LAK on r²SCAN geometries run on a-InGaZnO (In:Ga:Zn = 2:1:1), metal with a share of the trapped electrons at interstitial H (charge -1; with two electrons trapped on metals) (remark: such values missed their lab check, which had only other elements; a learned potential made the glass; most sites may ionize in a larger cell; some sites aren't minima in HSE06; most sites include a lasting rearrangement of the glass; most sites are probably less stable than at charge +1) finished: ¹¹⁵In NMR quadrupolar coupling magnitude abs(C_Q), averaged over 45 In sites = 276 MHz, minimum magnitude of the ¹¹⁵In quadrupolar coupling constant C_Q over 45 In sites = 130 MHz, max. absolute ¹¹⁵In QCC (C_Q, 45 In sites) = 519 MHz, standard deviation (1σ) of the magnitude of the ¹¹⁵In quadrupolar coupling constant C_Q over 45 In sites = 90 MHz, mean absolute nuclear quadrupole coupling constant C_Q of indium-115 across the 10 sites with 3 bonded oxygen neighbours = 337 MHz, mean absolute nuclear quadrupole coupling constant C_Q of indium-115 across the 24 sites with 4 bonded oxygen neighbours = 263 MHz
r²SCAN with semicore states run on amorphous Ga₂O₃ (a-Ga₂O₃), Ga atom (bonded to 4 O at 1.83 to 1.88 Å), no defects, quench #7 (remark: such values missed their lab check; a learned potential made the glass) finished: NQCC C_Q for Ga-71 = 7.4 MHz
harmonic transition-state theory on RPBE//rev-vdW-DF2 run on reaction Ru(CH2CHCHCH2)(PhEt)* → Ru(CH2CHCHCH)(PhEt)* + H* on Ru(10-15) precovered with 5.9 NH per nm², 1.69 nm² cell, PhEt: ethylbenzene (remark: the layer rearranges into a higher form than its reference, and a lower one may exist; the search may have missed a lower arrangement of the layer; may be too fast, as any rise to the separated fragments isn't counted) finished: log10 of the probability of reaction per impinging gas molecule at 300 °C, provided the layer does not block it = -14.0
r2SCAN run on titanium (P6₃/mmc), free-standing [21̄1̄0] nanowire (d = 0.87 nm), 10 atoms/cell (remark: not checked against measurements; magnetic here, unlike the bulk, perhaps spuriously) finished: energy ΔE above the bulk crystalline phase (T = 0 K) = 1.051 eV/atom, (E − E_bulk)/A at 0 K (A the nominal surface area) = 2.11 J m⁻²
DD-r²SCAN run on zircon-type ZrSiO₄, Zr monovacancy, overall spin moment 0 μB when the defect charge is -2, 1 μB when it is -3 (remark: one charge is never the lowest (negative U)) finished: generalized coordinate change ΔQ, charge states -2/-3 = 6.03 amu^½ Å, maximum displacement of any atom between the q = -2 and q = -3 geometries = 0.86 Å
HISS run on monoclinic zirconium dioxide (P2₁/c), Nb atom occupying a Zr lattice site, overall spin moment 0 μB when the defect charge is +1, 1 μB when it is 0 (remark: this method missed its lab check) finished: (0/+) defect level above the top of the valence band = 4.19 eV, donor ionization energy (0/+) = 1.95 eV
ωB97X-D3(BJ) run on vapor-phase ligand metathesis of RuHCl₃ with BH₃ giving RuH₂Cl₂ and BH₂Cl (remark: a ground state's spin is unsure) finished: molar reaction entropy ΔrS at T = 298 K and p = 1 bar = 27.4 J/(mol K), ZPE contribution to the enthalpy of reaction = 0.3 kJ mol⁻¹
r2SCAN run on a-InGaZnO (In:Ga:Zn = 2:1:3), O atom (bonded to 2 In and 2 Zn; 3.80 Å from the defect) at an O vacancy (charge +2; the missing O was bonded to 2 In and 2 Zn; nearest metals Zn at 2.1 Å, In at 2.3 Å, In at 2.3 Å, Zn at 2.4 Å and Zn at 3.5 Å) (remark: such values missed their lab check; a learned potential made the glass) finished: C_Q(¹⁷O) = -3.89 MHz, quadrupolar asymmetry parameter ηQ = 0.04
DD-r²SCAN run on zinc-blende GaP (F-43m), Ag on Ga's site, net spin 3 μB at charge +1 and 2 μB at charge 0 (remark: the spin is unsure; such values missed their lab check) finished: vertical transition energy for radiative electron capture, initial charge state +1 = 2.14 eV, E_opt (vertical), hole photoionization to the valence band from charge +1 = 0.22 eV
r2SCAN run on baddeleyite-type hafnia, pair made of a S atom occupying an O lattice site and a Lu atom occupying a Hf lattice site, charge state +3, at the O site coordinated by 3 Hf at 2.04–2.14 Å finished: Bader charge on a single O atom at 3.0 Å from the defect centre = -1.37 e, Bader charge on a single O atom at 3.2 Å from the defect centre = -1.33 e, Bader charge on a single O atom at 3.3 Å from the defect centre = -1.30 e, Bader charge on a single O atom at 3.5 Å from the defect centre = -1.35 e, Bader charge on a single Hf atom at 3.5 Å from the defect centre = 2.65 e, Bader charge on a single O atom at 3.6 Å from the defect centre = -1.31 e
harmonic transition-state theory on optB88-vdW//rev-vdW-DF2 run on reaction Ni(tmeda)Cl2* → Ni(CH3N(CH3)CH2CHN(CH3)CH3)Cl2* + H* on Al/Ni-terminated NiAl(110) precovered with 3.0 CH3CH(CH2)CH3 per nm², 1.64 nm² cell, tmeda: tetramethylethylenediamine (remark: the same calculation in rev-vdW-DF2 missed its lab check on clean surfaces' barriers; the layer rearranges into a higher form than its reference, and a lower one may exist; may be too fast, as any rise to the separated fragments isn't counted) finished: log10 of the forward rate constant in s⁻¹ at 200 °C = -13.5, log10 of the forward rate constant in s⁻¹ at 300 °C = -9.0, log10 of the forward rate constant in s⁻¹ at 400 °C = -5.8, log10 of the probability of reaction per impinging gas molecule at 300 °C, provided the layer does not block it = -12.2
rev-vdW-DF2 run on transition state for F diffusion into Si-terminated TaSi₂(101̄2), end states: most stable surface site and most stable subsurface site down to 2.15 Å, moving atom: the most weakly adsorbed of 5 F per cell (4.9 nm⁻²), others remain adsorbed finished: ν⊥(F) (lower of two modes perpendicular to the path, fixed host) = 250 cm-1, F vib. freq. (fixed host, higher of 2 modes ⊥ to path) = 484 cm-1